Relaxed structures from a DFT study of one He atom in amorphous La2Si2O7

They can include metastable forms, forms that only their symmetry keeps from distorting, and reference structures, such as a clean host or a free molecule. Many lattices were held, and may come from another functional. Learned potentials proposed many of the starting structures, and made any amorphous part.

A cell of the film with one added He (1 He, 20 La, 70 O and 20 Si atoms), relaxed in r2SCAN+rVV10:
111
Lattice="11.6534 -0.298 -0.0912 -0.302 11.5676 0.1782 -0.0929 0.1776 11.7196" pbc="T T T"
O 10.622 2.712 0.021
O 0.921 4.839 0.073
O 1.079 7.424 0.107
La 6.452 5.531 0.198
O 4.81 3.414 0.329
O 1.448 2.295 0.503
La 8.251 2.041 0.753
Si 0.381 3.458 0.792
La 9.187 8.67 0.756
He 6.041 10.668 0.772
O 10.668 6.031 1.202
O 9.864 11.052 1.189
O 5.421 7.968 1.342
La 3.057 7.368 1.506
O 3.63 11.131 1.597
O 6.12 1.424 1.722
Si 5.408 2.863 1.715
O 6.662 3.894 1.993
O 7.465 6.6 2.186
O 0.228 3.852 2.396
O 3.835 5.476 2.43
O 7.579 9.206 2.399
Si 6.537 7.941 2.524
Si 10.008 -0.034 2.561
O 8.498 0.481 2.794
O 11.03 1.246 2.757
O 9.202 3.159 2.779
Si 10.926 6.473 2.765
O 10.278 7.973 2.843
O 4.407 2.932 3.014
O 2.756 9.109 3.078
Si 3.099 10.701 3.061
Si 10.703 2.801 3.189
O 0.85 6.929 3.282
O 1.63 11.403 3.263
Si 4.078 4.464 3.646
La 7.836 4.841 3.775
O 10.273 5.451 3.821
O 10.219 10.451 3.803
La 6.466 0.711 4.064
O 6.147 7.93 4.106
La 0.545 9.427 4.105
O 4.084 11.188 4.225
La 1.817 1.689 4.452
O 2.722 4.094 4.507
O 5.285 4.913 4.63
La 8.57 8.964 4.643
O 11.193 2.857 4.741
La 0.801 5.247 5.157
O 7.157 2.522 5.491
O 8.186 6.727 5.606
O 10.618 8.46 5.732
O 8.06 11.123 5.685
O 3.472 1.665 5.891
O 0.992 10.972 5.939
O 8.755 4.324 6.163
La 5.713 7.004 6.269
O 1.231 7.602 6.412
O 5.689 11.172 6.428
O 3.385 6.128 6.456
La 9.628 1.433 6.583
O 10.693 6.026 6.609
Si 9.042 5.855 6.665
O 3.658 8.703 6.67
Si 7.383 3.509 6.778
Si 11.329 7.542 6.816
O 0.645 1.544 6.878
La 4.003 3.701 6.879
Si 7.106 10.664 6.947
La 3.466 11.086 6.932
O 6.253 4.597 7.097
Si 2.748 7.462 7.086
O 1.552 3.954 7.155
O 7.304 9.071 7.197
Si 0.297 11.44 7.353
O 10.388 10.982 7.604
Si 0.676 2.851 7.931
O 7.973 0.003 8.027
O 8.051 2.734 8.007
O 10.774 2.973 7.973
O 8.636 6.14 8.186
O 11.216 8.068 8.293
O 1.35 10.969 8.491
O 4.439 1.963 8.676
O 5.195 7.185 8.74
O 2.579 7.306 8.742
O 3.713 4.875 9.139
La 8.954 8.432 9.086
O 4.709 10.829 9.084
O 1.159 2.318 9.372
Si 3.901 6.447 9.417
Si 5.016 0.744 9.551
La 9.405 4.153 9.598
Si 7.901 0.197 9.67
La 1.012 9.186 10.085
O 6.53 0.983 10.152
O 9.101 1.106 10.234
O 10.624 6.111 10.321
O 7.57 10.241 10.41
La 5.507 8.922 10.513
La 3.021 3.123 10.587
O 10.465 9.486 10.636
O 3.957 0.721 10.83
La 11.389 0.54 10.895
O 7.605 7.63 10.944
O 4.08 6.761 11.005
O 7.804 4.11 11.17
O 3.328 9.57 11.333
O 1.336 11.127 11.639
Si -0.09 6.4 11.695
Si 2.932 11.065 11.847

A cell of the film with one added He (1 He, 20 La, 70 O and 20 Si atoms), relaxed in r2SCAN+rVV10:
111
Lattice="11.6534 -0.298 -0.0912 -0.302 11.5676 0.1782 -0.0929 0.1776 11.7196" pbc="T T T"
O 10.598 2.702 0.014
O 1.019 7.458 0.124
La 6.442 5.522 0.207
O 4.816 3.388 0.318
O 1.445 2.358 0.472
La 8.243 2.032 0.755
Si 0.351 3.495 0.764
La 9.176 8.681 0.759
O 10.61 6.06 1.238
O 9.877 11.041 1.203
O 5.4 7.985 1.354
La 3.036 7.365 1.495
O 3.669 11.104 1.592
O 6.12 1.4 1.726
Si 5.406 2.839 1.709
O 6.66 3.872 1.989
O 7.439 6.603 2.198
O 0.212 3.886 2.369
O 3.838 5.473 2.407
O 7.568 9.218 2.393
Si 6.522 7.955 2.531
Si 10.027 -0.024 2.569
O 11.047 1.263 2.727
O 8.517 0.489 2.808
O 9.202 3.166 2.773
Si 10.902 6.494 2.793
O 10.261 7.997 2.871
O 4.396 2.924 2.999
O 2.757 9.101 3.072
Si 3.124 10.688 3.057
Si 10.708 2.813 3.171
O 0.833 6.942 3.284
O 1.663 11.41 3.256
Si 4.079 4.46 3.625
La 7.824 4.836 3.773
O 10.261 5.465 3.846
O 10.24 10.48 3.829
La 6.482 0.687 4.07
O 6.151 7.951 4.118
La 0.555 9.439 4.1
O 4.111 11.159 4.225
La 1.824 1.692 4.448
O 2.724 4.1 4.489
O 5.289 4.903 4.609
La 8.584 8.963 4.644
O 11.207 2.861 4.721
La 0.804 5.245 5.149
O 7.162 2.502 5.501
O 8.194 6.723 5.603
O 10.634 8.458 5.732
O 8.069 11.108 5.702
O 3.488 1.66 5.876
O 1.012 10.959 5.935
O 8.762 4.313 6.148
La 5.729 7.013 6.278
O 1.244 7.594 6.414
O 5.703 11.148 6.44
O 3.403 6.127 6.462
La 9.631 1.418 6.588
O 10.703 6.021 6.611
Si 9.052 5.842 6.652
O 3.673 8.703 6.659
Si 7.393 3.502 6.775
Si 11.341 7.537 6.815
O 0.639 1.529 6.857
La 4.016 3.7 6.861
La 3.479 11.084 6.93
Si 7.119 10.642 6.966
O 1.567 3.919 7.111
O 6.263 4.594 7.083
Si 2.763 7.465 7.083
O 7.321 9.05 7.217
Si 0.302 11.428 7.341
O 10.394 10.967 7.588
Si 0.685 2.835 7.908
O 7.98 -0.018 8.049
O 8.061 2.739 8.013
O 10.787 2.973 7.965
O 8.638 6.111 8.175
O 11.232 8.05 8.298
O 1.355 10.971 8.485
O 4.455 1.955 8.671
O 2.602 7.326 8.74
O 5.214 7.178 8.751
He 0.762 5.497 9.014
O 3.71 4.877 9.128
La 8.968 8.37 9.122
O 4.717 10.821 9.087
O 1.173 2.307 9.349
Si 3.91 6.448 9.414
Si 5.026 0.736 9.552
La 9.4 4.15 9.603
Si 7.905 0.18 9.69
La 1.01 9.209 10.088
O 6.536 0.973 10.166
O 9.105 1.095 10.243
O 10.476 6.232 10.376
La 5.505 8.921 10.532
O 7.566 10.234 10.456
La 3.034 3.113 10.562
O 10.465 9.51 10.635
O 3.961 0.716 10.826
La 11.39 0.547 10.904
O 4.072 6.752 11.007
O 7.574 7.622 10.963
O 7.8 4.104 11.161
O 3.307 9.562 11.325
O 0.717 5.065 11.738
Si -0.182 6.462 11.71
O 1.344 11.15 11.658
Si 2.94 11.062 11.849

A cell of the film with one added He (1 He, 20 La, 70 O and 20 Si atoms), relaxed in r2SCAN+rVV10:
111
Lattice="11.6534 -0.298 -0.0912 -0.302 11.5676 0.1782 -0.0929 0.1776 11.7196" pbc="T T T"
O 10.643 2.697 0.025
O 0.923 4.844 0.075
O 1.071 7.43 0.105
La 6.468 5.528 0.213
O 4.84 3.397 0.312
O 1.469 2.302 0.512
La 8.269 2.038 0.772
Si 0.395 3.461 0.797
La 9.169 8.7 0.754
O 10.663 6.028 1.199
O 9.87 11.072 1.197
O 5.413 7.977 1.337
La 3.049 7.362 1.499
O 3.662 11.093 1.589
O 6.13 1.409 1.723
Si 5.414 2.848 1.71
O 6.66 3.884 2.006
O 7.454 6.613 2.195
O 0.238 3.857 2.4
O 3.834 5.465 2.407
O 7.56 9.228 2.396
Si 6.524 7.957 2.524
Si 10.023 -0.025 2.573
O 8.517 0.493 2.819
O 11.048 1.252 2.772
O 9.213 3.165 2.781
Si 10.92 6.481 2.758
O 10.273 7.982 2.831
O 4.395 2.922 2.996
O 2.763 9.094 3.084
Si 3.119 10.683 3.058
Si 10.713 2.809 3.195
O 0.846 6.936 3.272
O 1.654 11.397 3.251
Si 4.075 4.457 3.627
La 7.836 4.842 3.777
O 10.271 5.463 3.82
O 10.229 10.452 3.807
La 6.474 0.699 4.065
O 6.139 7.947 4.107
La 0.552 9.427 4.098
O 4.102 11.168 4.224
La 1.823 1.689 4.432
O 2.72 4.096 4.495
O 5.281 4.909 4.61
La 8.571 8.965 4.64
O 11.199 2.869 4.746
La 0.803 5.255 5.153
O 7.176 2.517 5.479
O 8.184 6.731 5.612
O 10.618 8.463 5.723
O 8.061 11.109 5.701
O 3.48 1.668 5.869
O 0.999 10.974 5.932
O 8.759 4.326 6.159
La 5.707 7.005 6.264
O 3.376 6.133 6.449
O 1.228 7.614 6.411
O 5.694 11.19 6.447
La 9.628 1.427 6.584
O 10.691 6.03 6.61
Si 9.041 5.855 6.668
O 3.661 8.707 6.67
Si 7.387 3.507 6.764
Si 11.324 7.547 6.812
O 0.654 1.545 6.873
La 3.991 3.703 6.864
La 3.47 11.093 6.931
Si 7.105 10.659 6.965
O 1.545 3.957 7.145
O 6.25 4.593 7.064
Si 2.745 7.47 7.084
O 7.288 9.064 7.214
Si 0.303 11.442 7.345
O 10.393 10.985 7.594
Si 0.678 2.85 7.927
O 8.045 2.738 8.003
O 10.773 2.962 7.976
O 7.984 -0.019 8.053
O 8.633 6.131 8.19
O 11.203 8.075 8.289
O 1.351 10.969 8.486
O 4.413 1.938 8.658
O 5.186 7.162 8.735
O 2.573 7.319 8.74
O 3.66 4.875 9.124
La 8.945 8.425 9.091
O 4.71 10.817 9.088
O 1.162 2.322 9.37
Si 3.884 6.44 9.413
Si 5.004 0.735 9.547
He 6.017 3.871 9.565
La 9.417 4.149 9.605
Si 7.889 0.2 9.692
O 6.516 1 10.143
La 1.003 9.19 10.082
O 9.092 1.111 10.25
O 10.628 6.11 10.314
La 5.494 8.912 10.513
O 7.543 10.255 10.465
La 3.024 3.123 10.588
O 10.451 9.496 10.632
O 3.948 0.714 10.828
La 11.394 0.548 10.894
O 7.603 7.629 10.941
O 4.074 6.746 11.001
O 7.88 4.141 11.237
O 3.311 9.559 11.316
Si -0.094 6.402 11.694
O 1.334 11.126 11.655
Si 2.932 11.053 11.846

A cell of the film with one added He (1 He, 20 La, 70 O and 20 Si atoms), relaxed in r2SCAN+rVV10:
111
Lattice="11.6534 -0.298 -0.0912 -0.302 11.5676 0.1782 -0.0929 0.1776 11.7196" pbc="T T T"
O 10.619 2.716 0.02
La 6.44 5.521 0.219
O 4.822 3.377 0.324
O 1.446 2.308 0.499
La 8.249 2.036 0.762
Si 0.377 3.47 0.788
La 9.173 8.692 0.76
O 10.658 6.034 1.205
O 9.859 11.069 1.193
O 5.402 7.99 1.369
La 3.043 7.348 1.488
O 3.648 11.179 1.572
O 6.129 1.398 1.728
Si 5.409 2.835 1.717
O 6.66 3.872 2
O 7.445 6.608 2.204
O 0.229 3.863 2.393
O 3.862 5.436 2.369
O 7.57 9.225 2.401
Si 6.528 7.959 2.542
Si 10.014 -0.021 2.568
O 8.508 0.496 2.817
O 11.038 1.257 2.757
O 9.205 3.171 2.772
Si 10.924 6.482 2.764
O 10.278 7.983 2.837
O 4.406 2.909 3.016
O 2.71 9.149 2.98
Si 3.098 10.727 3.024
Si 10.704 2.811 3.185
O 1.641 11.446 3.248
O 0.851 6.934 3.278
Si 4.087 4.457 3.619
La 7.827 4.839 3.778
O 10.272 5.463 3.824
O 10.225 10.459 3.804
La 6.467 0.687 4.066
O 6.167 7.957 4.132
La 0.55 9.448 4.078
O 4.091 11.149 4.208
He 3.564 7.256 4.284
La 1.821 1.71 4.445
O 2.725 4.124 4.487
O 5.288 4.923 4.604
La 8.583 8.957 4.647
O 11.189 2.866 4.739
La 0.788 5.246 5.155
O 7.159 2.512 5.485
O 8.192 6.723 5.61
O 10.649 8.445 5.712
O 8.065 11.107 5.699
O 3.486 1.664 5.869
O 1.001 10.973 5.925
O 8.759 4.316 6.161
La 5.731 7.008 6.3
O 1.246 7.568 6.436
O 5.695 11.15 6.432
O 3.422 6.111 6.532
La 9.629 1.423 6.581
O 10.693 6.02 6.618
Si 9.044 5.845 6.668
O 3.654 8.693 6.687
Si 7.385 3.499 6.77
Si 11.34 7.534 6.814
O 0.651 1.543 6.869
La 4.009 3.7 6.878
La 3.469 11.081 6.92
Si 7.111 10.647 6.961
O 1.553 3.95 7.148
O 6.258 4.593 7.082
Si 2.758 7.448 7.124
O 7.311 9.054 7.214
Si 0.304 11.439 7.338
O 10.394 10.98 7.586
Si 0.678 2.847 7.926
O 7.975 -0.02 8.047
O 8.046 2.724 8.003
O 10.774 2.964 7.973
O 8.626 6.125 8.186
O 11.211 8.071 8.288
O 1.356 10.966 8.476
O 4.45 1.959 8.653
O 5.206 7.189 8.765
O 2.586 7.308 8.779
La 8.952 8.401 9.107
O 4.713 10.822 9.076
O 3.73 4.871 9.16
O 1.163 2.313 9.366
Si 3.913 6.444 9.436
Si 5.015 0.74 9.536
La 9.392 4.139 9.602
Si 7.895 0.193 9.687
La 1.006 9.199 10.083
O 6.522 0.979 10.157
O 9.095 1.111 10.239
O 10.593 6.121 10.322
La 5.504 8.93 10.541
O 7.561 10.247 10.458
La 3.026 3.118 10.585
O 10.457 9.49 10.636
O 3.938 0.722 10.796
La 11.387 0.553 10.898
O 4.089 6.756 11.025
O 7.595 7.629 10.962
O 7.798 4.108 11.177
O 3.316 9.573 11.337
O 1.331 11.138 11.639
Si -0.111 6.41 11.69
O 0.813 5.029 11.783
O 0.969 7.609 11.818
Si 2.928 11.075 11.836

A cell of the film with one added He (1 He, 20 La, 70 O and 20 Si atoms), relaxed in r2SCAN+rVV10:
111
Lattice="11.6534 -0.298 -0.0912 -0.302 11.5676 0.1782 -0.0929 0.1776 11.7196" pbc="T T T"
O 10.597 2.693 0.005
La 6.427 5.505 0.203
O 4.803 3.382 0.315
O 1.435 2.315 0.479
La 8.235 2.009 0.745
Si 0.353 3.464 0.766
La 9.163 8.669 0.762
O 10.637 6.074 1.195
O 9.851 11.051 1.175
O 5.387 7.968 1.339
La 3.03 7.35 1.485
He 0.336 9.54 1.524
O 3.636 11.087 1.579
O 6.106 1.385 1.712
Si 5.393 2.825 1.703
O 6.646 3.856 1.987
O 7.421 6.586 2.19
O 0.205 3.858 2.369
O 3.826 5.457 2.401
O 7.544 9.205 2.381
Si 6.503 7.938 2.52
Si 10.014 -0.041 2.551
O 11.036 1.24 2.736
O 8.504 0.467 2.801
O 9.188 3.137 2.764
Si 10.89 6.469 2.771
O 10.212 7.949 2.891
O 4.38 2.908 2.993
Si 3.099 10.669 3.047
O 2.749 9.079 3.076
Si 10.695 2.794 3.171
O 1.632 11.376 3.244
O 0.817 6.935 3.272
Si 4.065 4.446 3.62
La 7.815 4.816 3.762
O 10.261 5.413 3.807
O 10.229 10.437 3.785
La 6.471 0.672 4.055
O 6.126 7.938 4.106
La 0.543 9.41 4.127
O 4.081 11.165 4.211
La 1.825 1.673 4.419
O 2.709 4.087 4.485
O 5.274 4.89 4.604
La 8.565 8.944 4.631
O 11.194 2.843 4.721
La 0.79 5.232 5.14
O 7.143 2.493 5.479
O 8.176 6.703 5.586
O 10.606 8.459 5.747
O 8.075 11.096 5.693
O 3.476 1.657 5.868
O 0.995 10.977 5.924
O 8.746 4.297 6.14
La 5.71 6.998 6.264
O 3.386 6.12 6.442
O 1.22 7.586 6.403
O 5.7 11.127 6.416
La 9.626 1.415 6.576
Si 9.031 5.827 6.644
O 10.681 6.01 6.592
O 3.642 8.696 6.665
Si 7.373 3.486 6.76
Si 11.318 7.522 6.814
O 0.655 1.553 6.856
La 3.997 3.693 6.858
Si 7.117 10.628 6.949
La 3.477 11.08 6.918
O 1.545 3.966 7.145
O 6.247 4.58 7.073
Si 2.74 7.449 7.076
O 7.314 9.036 7.201
Si 0.312 11.454 7.341
O 10.409 10.997 7.616
Si 0.67 2.857 7.913
O 7.974 -0.033 8.033
O 8.039 2.716 7.993
O 10.766 2.971 7.958
O 8.619 6.101 8.165
O 11.214 8.033 8.297
O 1.372 10.973 8.467
O 4.449 1.945 8.656
O 5.19 7.175 8.735
O 2.571 7.287 8.731
O 3.715 4.859 9.127
La 8.956 8.359 9.115
O 4.721 10.816 9.075
O 1.152 2.318 9.352
Si 3.895 6.432 9.407
Si 5.031 0.733 9.538
La 9.38 4.129 9.592
Si 7.903 0.17 9.672
O 6.54 0.971 10.149
La 1.013 9.196 10.059
O 9.103 1.09 10.218
O 10.534 6.145 10.324
O 7.562 10.225 10.442
La 5.497 8.908 10.517
La 3.022 3.099 10.564
O 10.462 9.463 10.639
O 3.986 0.715 10.825
La 11.38 0.544 10.874
O 4.07 6.742 10.997
O 7.584 7.607 10.958
O 7.784 4.088 11.164
O 3.306 9.556 11.307
O 1.355 11.169 11.58
Si -0.143 6.422 11.673
O 0.758 5.028 11.754
O 0.968 7.593 11.782
Si 2.941 11.06 11.821

A cell of the film with one added He (1 He, 20 La, 70 O and 20 Si atoms), relaxed in r2SCAN+rVV10:
111
Lattice="11.6534 -0.298 -0.0912 -0.302 11.5676 0.1782 -0.0929 0.1776 11.7196" pbc="T T T"
O 10.774 2.678 0.084
O 1.332 4.583 0.231
La 6.502 5.592 0.219
O 4.861 3.512 0.351
O 1.522 2.041 0.558
La 8.336 2.092 0.793
La 9.063 8.997 0.781
Si 0.548 3.272 0.892
O 10.073 -0.15 1.012
O 10.974 5.596 1.116
O 5.404 7.992 1.359
La 3.072 7.337 1.528
O 3.608 11.113 1.598
O 6.148 1.468 1.669
Si 5.476 2.926 1.714
O 6.748 3.927 2.025
O 7.464 6.657 2.231
O 10.505 7.885 2.359
O 0.405 3.569 2.515
O 3.948 5.491 2.462
O 7.477 9.276 2.486
Si 9.916 0.012 2.631
Si 11.081 6.374 2.553
Si 6.489 7.965 2.563
O 9.328 3.172 2.78
O 8.427 0.548 2.896
O 4.51 2.956 3.052
O 2.726 9.099 3.088
Si 3.059 10.69 3.061
O 10.966 1.125 3.243
O 0.97 6.86 3.21
O 1.583 11.383 3.244
Si 10.767 2.767 3.325
O 10.043 10.216 3.532
Si 4.131 4.482 3.689
O 10.329 5.551 3.727
La 7.961 4.879 3.785
La 0.475 9.388 3.997
La 6.37 0.825 4.055
O 6.089 7.931 4.142
O 4.028 11.201 4.233
La 1.858 1.695 4.439
O 2.754 4.104 4.509
O 5.291 4.944 4.721
La 8.43 9.002 4.729
O 11.195 3.012 4.867
La 0.862 5.324 5.199
O 7.208 2.655 5.378
O 8.153 6.764 5.665
O 10.569 8.488 5.686
O 8.008 11.175 5.703
O 3.504 1.672 5.883
O 0.951 10.946 5.883
O 8.762 4.397 6.276
La 5.658 6.964 6.276
La 9.652 1.452 6.513
O 3.273 6.146 6.455
O 1.192 7.706 6.462
O 5.66 11.398 6.494
O 10.673 6.084 6.616
O 3.67 8.707 6.674
Si 7.383 3.522 6.756
Si 9.024 5.937 6.755
Si 11.272 7.611 6.823
O 0.684 1.506 6.877
La 3.979 3.708 6.916
La 3.432 11.076 6.921
Si 7.038 10.762 6.967
Si 2.714 7.506 7.111
O 7.176 9.148 7.149
O 1.54 3.936 7.159
O 6.246 4.566 7.174
Si 0.279 11.399 7.309
O 10.361 10.963 7.543
O 8.032 2.626 7.913
Si 0.699 2.812 7.938
O 10.78 2.856 8.005
O 8.01 -0.069 8.102
O 8.662 6.282 8.274
O 11.094 8.124 8.308
O 1.312 10.889 8.452
O 4.344 1.995 8.693
O 5.178 7.193 8.719
O 2.575 7.355 8.768
La 8.864 8.706 9.036
O 4.679 10.863 9.079
O 3.674 4.903 9.152
O 1.212 2.302 9.379
Si 3.897 6.47 9.429
Si 4.953 0.778 9.544
La 9.409 4.089 9.554
Si 7.856 0.324 9.709
O 6.467 1.106 10.093
La 0.964 9.153 10.119
O 9.059 1.261 10.227
O 11.123 5.516 10.161
La 5.465 8.961 10.524
La 3.032 3.162 10.646
O 10.399 9.629 10.621
O 7.514 10.42 10.585
La 11.407 0.585 10.815
O 3.912 0.719 10.837
O 7.546 7.811 10.931
O 4.129 6.781 11.01
O 7.892 4.196 11.218
He 9.822 7.171 11.217
O 3.286 9.563 11.331
Si 0.23 6.052 11.619
O 1.289 11.071 11.637
O 1.12 7.401 11.698
Si 2.889 11.058 11.85

A cell of the film with one added He (1 He, 20 La, 70 O and 20 Si atoms), relaxed in r2SCAN+rVV10:
111
Lattice="11.8269 -0.1896 -0.4347 -0.1991 11.0832 0.3887 -0.4164 0.3654 11.9932" pbc="T T T"
La 5.818 4.298 0.132
O 10.509 5.815 0.498
O 3.503 3.758 0.749
O 0.683 4.032 0.805
O 4.793 6.578 0.993
La 11.516 1.143 1.303
La 7.757 9.986 1.299
Si 2.142 3.942 1.602
O 6.45 2.625 1.743
O 9.82 8.349 1.664
O 1.648 0.09 1.845
O 8.689 1.007 1.817
O 7.068 7.736 1.848
La 3.98 1.275 1.881
O 1.011 8.47 2.034
La 8.822 6.106 2.222
O 1.905 2.469 2.271
Si 5.787 6.867 2.274
Si 7.826 2.179 2.519
O 3.37 9.684 2.577
O 8.911 3.497 2.664
O 6.302 5.377 2.652
O 5.869 10.267 2.696
O 2.122 5.022 2.809
Si 1.718 9.711 2.813
Si 10.074 8.976 3.149
O 10.918 10.374 3.066
O 11.359 2.42 3.289
O 10.81 5.108 3.415
O 4.93 7.707 3.357
Si 4.733 9.325 3.37
Si 10.284 3.568 3.643
O 8.603 9.445 3.665
La 1.006 6.836 3.813
O 4.165 2.316 3.905
O 7.376 1.857 4.06
O 10.823 7.93 4.155
O 1.519 9.436 4.405
La 2.027 3.056 4.604
La 5.799 3.87 4.614
O 8.404 6.396 4.684
O 4.712 9.809 4.908
La 7.055 10.587 5.034
O 9.867 3.509 5.199
O 3.651 4.535 5.524
La 11.022 10.348 5.576
O 2.757 7.089 5.662
O 1.105 5.144 5.804
La 10.43 5.672 6.014
O 6.073 6.039 5.986
Si 7.509 6.817 5.976
Si 2.628 5.582 6.234
O 7.17 8.398 6.329
La 2.927 9.38 6.307
O 8.97 10.973 6.277
O 11.536 1.275 6.599
O 7.248 3.424 6.623
O 2.194 2.295 6.837
La 9.235 1.986 6.9
O 6.811 0.214 7.203
O 8.449 6.329 7.273
O 10.425 8.899 7.292
O 1.24 10.709 7.311
Si 1.227 1.153 7.491
O 3.903 11.061 7.628
Si 5.401 0.683 7.798
O 5.221 2.355 7.777
O 3.004 5.494 7.836
Si 6.518 3.362 8.038
O 10.288 4.022 7.984
La 5.113 6.841 7.999
O -0.097 6.89 8.256
La 8.309 9.484 8.267
Si 11.11 8.05 8.482
O 3.291 8.346 8.459
O 6.109 4.747 8.743
O 9.575 0.304 8.829
La 3.009 3.26 8.842
O 1.75 1.193 9.045
O 7.583 2.567 9.071
Si 11.297 3.735 9.216
O 6.91 7.727 9.32
O 5.202 0.392 9.423
O 1.018 4.356 9.547
O 9.879 7.743 9.541
La 8.433 5.657 9.571
O 11.249 2.176 9.678
La 1.814 6.746 9.699
O 0.46 8.96 9.79
La 2.702 10.209 9.822
Si 10.278 0.936 10.114
O 10.55 4.646 10.405
O 4.69 2.828 10.547
O 4.244 6.356 10.491
Si 7.748 2.425 10.734
Si 5.104 1.284 10.804
Si 6.93 8.048 10.942
O 9.179 1.749 11.07
O 8.006 9.219 11.203
O 6.679 1.301 11.308
O 7.572 3.902 11.29
O 2.796 8.407 11.333
O 5.433 8.656 11.297
Si 4.168 7.633 11.521
O 7.206 6.576 11.586
O 0.426 6.765 11.619
O 10.752 11.034 11.581
O 4.06 0.524 11.721
Si 11.258 5.428 11.683
La 10.867 8.602 11.692
He 1.362 10.609 11.951

A cell of the film with one added He (1 He, 20 La, 70 O and 20 Si atoms), relaxed in r2SCAN+rVV10:
111
Lattice="11.8269 -0.1896 -0.4347 -0.1991 11.0832 0.3887 -0.4164 0.3654 11.9932" pbc="T T T"
La 5.835 4.297 0.137
He 10.106 3.207 0.643
O 10.582 5.836 0.553
O 3.553 3.723 0.79
O 0.76 4.064 0.77
O 4.801 6.585 1.012
La 11.577 1.104 1.295
La 7.776 9.994 1.304
Si 2.177 3.926 1.613
O 9.819 8.383 1.654
O 1.704 0.044 1.757
O 8.683 1.015 1.832
O 6.44 2.619 1.759
La 4.004 1.266 1.889
O 7.091 7.738 1.855
O 1.036 8.431 1.976
La 8.848 6.115 2.246
O 1.902 2.449 2.269
Si 5.812 6.865 2.282
Si 7.811 2.173 2.545
O 3.42 9.625 2.494
O 6.328 5.374 2.649
O 8.867 3.505 2.731
Si 1.773 9.666 2.734
O 5.893 10.258 2.706
O 2.151 4.997 2.827
Si 10.104 8.982 3.144
O 10.973 10.365 3.063
O 11.335 2.398 3.28
O 10.812 5.086 3.43
O 4.977 7.698 3.389
Si 4.745 9.311 3.362
Si 10.273 3.551 3.664
O 8.656 9.474 3.702
La 1.023 6.836 3.799
O 4.152 2.319 3.912
O 7.345 1.833 4.077
O 10.843 7.905 4.123
O 1.584 9.386 4.327
La 2.022 3.061 4.609
La 5.794 3.87 4.613
O 8.408 6.409 4.687
O 4.671 9.831 4.886
La 7.035 10.575 5.047
O 9.882 3.5 5.227
O 3.651 4.533 5.532
La 10.965 10.386 5.575
O 2.775 7.095 5.677
O 1.111 5.157 5.804
La 10.438 5.679 6.01
O 6.075 6.032 5.99
Si 7.507 6.816 5.978
Si 2.635 5.587 6.238
O 7.154 8.393 6.337
La 2.898 9.393 6.308
O 8.933 10.99 6.305
O 11.505 1.3 6.602
O 7.23 3.418 6.629
O 2.165 2.318 6.844
La 9.216 1.999 6.924
O 6.759 0.187 7.201
O 8.452 6.331 7.269
O 10.407 8.912 7.283
O 1.196 10.737 7.259
Si 1.198 1.166 7.48
O 3.841 11.086 7.636
Si 5.358 0.68 7.794
O 5.194 2.356 7.773
O 3.007 5.495 7.842
Si 6.494 3.355 8.041
O 10.254 4.058 8.017
La 5.107 6.852 8
O -0.087 6.917 8.234
La 8.291 9.484 8.28
Si 11.104 8.065 8.467
O 3.289 8.368 8.474
O 6.106 4.745 8.746
O 9.599 0.288 8.815
La 2.986 3.263 8.847
O 1.71 1.194 9.037
O 7.551 2.532 9.066
Si 11.279 3.761 9.234
O 6.906 7.715 9.329
O 5.177 0.39 9.42
O 1 4.372 9.544
La 8.434 5.646 9.55
O 9.878 7.742 9.529
O 11.214 2.203 9.694
La 1.821 6.767 9.68
O 0.452 8.986 9.775
La 2.662 10.231 9.88
Si 10.282 0.925 10.107
O 10.551 4.672 10.435
O 4.68 2.832 10.541
O 4.237 6.36 10.508
Si 7.724 2.389 10.727
Si 5.074 1.283 10.798
Si 6.939 8.039 10.95
O 9.137 1.672 11.059
O 8.01 9.22 11.193
O 6.643 1.285 11.321
O 7.568 3.873 11.273
O 5.444 8.648 11.313
O 2.797 8.418 11.353
Si 4.169 7.638 11.539
O 7.232 6.569 11.594
O 0.436 6.799 11.583
O 10.806 11.039 11.557
O 4.008 0.529 11.696
Si 11.301 5.457 11.689
La 10.867 8.608 11.678
